{"formula": "epsilon-CoSi(001) slab", "case": "film thickness 6.6 Å", "xc": "DFT-PBEsol", "γ_surf [J/m²]": 2.2}
{"formula": "Hg6SSe2Te3", "sg": "P3m1", "xc": "DFT-HSE06", "theoretical energy gap between occupied and unoccupied states [eV]": 0.000}